Simulation summary

When CuF3 (C2/m) is calculated with HSE06+D3(BJ) (remark: without LO-TO splitting), the top zone-centre optical mode is 528 cm-1.
We ran HSE06 on Pt4Ni (I4/m) and found that its calculated Eg is 0.00 eV.
We ran PET-OMAD-S (machine-learned potential) on Hg3MgS2Se2 (Cmm2) and found that its bulk modulus K is 53 GPa.
When Ti5Al2 (C2/m) (pressurized to 6 GPa) is calculated with EAM (force field) (remark: without LO-TO splitting), the top zone-centre optical mode is 297 cm-1.
We ran TASK on Li5NBr2 (Immm) (pressurized to 8 GPa) and found that its calculated smallest valence-to-conduction band gap at the same k-point is 3.745 eV.
We ran r²SCAN on CdHg3Te4 (R3m) and found that its atomic volume is 35.5 Å3/atom.
We ran HSE06 on LuInV2O8 (I-4m2) (remark: without LO-TO splitting) and found that its top zone-centre optical mode is 959 cm-1.
When WVS2Se2 (P-6m2) is calculated with HSE06+D3(BJ), the calculated Eg is 0.43 eV.
We ran HSE06 on TaPt2S2Se4 (P3m1) and found that its DOS within ~0.2 eV of EF is 0.211 states/eV per atom.
We ran r²SCAN+rVV10 on Mo3SSe5 (P3m1) and found that its shear modulus (VRH average) is 30.27 GPa, its Hill Young's modulus EH is 74.42 GPa, its elastic modulus C11 is 165.0 GPa, its elastic modulus C12 is 5.41 GPa, its elastic modulus C13 is 25.61 GPa and its elastic modulus C33 is 41.02 GPa.
We ran PBEsol on RhAu2Zn4 (I4/mmm) and found that its bulk modulus K is 138 GPa.
When Sc2Se3 (C2/m) is calculated with r²SCAN, the ΔHf is -1.92 eV atom⁻¹.
When Ba2ZrTiO6 (Fm-3m) is calculated with r²SCAN, the atomic volume is 13.8 Å3/atom.
When InAl3P3Sb (P3m1) is calculated with r²SCAN (remark: without LO-TO splitting), the top zone-centre optical mode is 451 cm-1.
We ran PBEsol on SrSc2ZrO6 (P-3m1) (remark: doubtful) and found that its average lattice thermal conductivity at 300 K is 4.498 W/(m K), its κL perpendicular to c at 300 K is 4.940 W/(m K) and its average lattice thermal conductivity of the isotopically pure crystal at 300 K is 4.505 W/(m K).
When RhPdAg4 (Pmmm) is calculated with AM05, the ΔHf is 0.12 eV atom⁻¹.